Simulation summary

aqueous [Ge(HPO4)(OH)4]²⁻, trigonal bipyramidal, singlet, ligand bound by 1 phosphoryl O, protonated at phosphoryl O; ligand, in any protonation state: phosphate by ωB97M-V/SMD//B3LYP-D4 with no outer waters -> Wiberg bond order from Ge to the ligand's phosphoryl O 0.48, smallest WBI between Ge and coordinated OH⁻ 0.61, WBI_max(Ge–OH) 0.72